## Bi₂Te₃ (space group R3̄m, no. 166), neutral V_Te center (6-fold site), under -2.25% of biaxial strain in the (0001) plane, 35-atom cell, Bi-rich
LAK results
remark: doubtful: it includes the strain energy of another functional's geometry
formation energy E_f: 0.80 eV

## Mg₂Hg₂Se₂TeS (space group Pm, no. 6)
DFT-PBE results
K0: 42 GPa

## In₂TeSe (space group R3m, no. 160), ultrathin sheet, 1 layer
PBE+D3(BJ) results
computed band-gap energy: 1.17 eV

## InAlN₂ (space group P3m1, no. 156), Si_Al center (site 2 of 2), 1 in 8
DFT-PBEsol results
energy of substitution: 1.50 eV

## HfPdAl (space group F4̄3m, no. 216)
DFT-PBEsol results
electronic density of states near the Fermi level (within about 0.2 eV): 1.783 states/eV per atom
mean Fermi velocity ⟨vF⟩: 1.521 10⁵ m/s

## CaEu (space group P-6m2), (11-20) surface, 5.8 Å film
DFT-PBE results
highest spin magnetic moment among all atomic sites: 7.163 μB

## NaCdP (space group P63mc), neutral P interstitial, 24-atom cell
PBEsol+D3(BJ) results
remark: doubtful: the moment doesn't fit the electron count, so bands are partly filled on this k-mesh
computed highest occupied to lowest unoccupied eigenvalue gap: 0.000 eV

## SnGeBi₂Sb₂Te₈ (space group Cm, no. 8)
PET-MAD-S 1.6 (machine-learned potential) results
remark: doubtful: it includes the strain energy of another functional's geometry
ΔHf: -0.18 eV per atom

## Ga₃AlP₂As₂ (space group Cm, no. 8), (010) facet, 7.9 Å film
DFT-PBE results
remark: doubtful: it includes the strain energy of another functional's geometry
surface energy per unit area: 0.66 J/m²

## TiTaV₂O₈ (space group P2/m, no. 10)
DFT-PBE results
ΔHf: -2.68 eV per atom

## Zr3Ge3N8 (space group C2), neutral Cu interstitial, 28-atom cell, from the pure elements
DFT-PBEsol results
remark: doubtful: it includes the strain energy of another functional's geometry
formation energy E_f: 2.01 eV

## double perovskite Ba₂CaMoO₆, (110) facet, 8.8 Å film
PET-OMAD-S (machine-learned potential) results
surface energy per unit area: 0.97 J/m²

## CaF2-type NiSi₂, neutral Ni_Si center, 24-atom cell
DFT-PBEsol results
average outward breathing displacement of the defect's nearest neighbours: 0.098 Å
maximum change in position of a host atom: 0.120 Å

## WMo₂ (space group Fmmm, no. 69), (010) facet, 11.1 Å film
DFT-PBE results
remark: doubtful: it includes the strain energy of another functional's geometry
surface energy per unit area: 2.95 J/m²

## ScVSi2 (space group Pmn21), (100) surface, 7.2 Å film
DFT-PBE results
surface energy per unit area: 1.68 J/m²

## LaNi2SnSi (space group I4mm), (100) surface, 8.5 Å film
DFT-r2SCAN results
surface energy per unit area: 1.25 J/m²

## MnFe₃ (space group P6̄m2, no. 187), (112̄0) facet, 3.7 Å film
SevenNet-0 (machine-learned potential) results
surface energy per unit area: 2.19 J/m²

## Ag
PBE+D3(BJ) results
mean Fermi velocity ⟨vF⟩: 14.12 10⁵ m/s

## Cs₂TeI₆ (space group Fm3̄m, no. 225), Sb_Te center, 1 in 4
optB88-vdW results
energy of substitution: -0.32 eV

## HfWO4 (space group Cmmm), (010) surface, 3.5 Å film
DFT (LDA) results
computed band-gap energy: 0.00 eV

## Ti₂AlN MAX phase, (112̄0) facet, 5.9 Å film
DFT-PBEsol results
average nearest-neighbor distance: 2.164 Å
slab thickness d between the centres of the outermost atoms: 4.390 Å
shortest interatomic distance d_min: 1.917 Å

## NaCl-type AlAs
vdW-DF-cx results
electronic density of states near the Fermi level (within about 0.4 eV): 0.382 states/eV per atom

## InGa₂Al₂As₅ (space group R3m, no. 160), (112̄0) facet, 6.1 Å film
DFT (LDA) results
IP: 5.19 eV

## MnP-type NiSi (space group Pnma, no. 62), (001) facet, 11.0 Å film
DFT-PBE results
remark: doubtful: it includes the strain energy of another functional's geometry
surface energy per unit area: 1.87 J/m²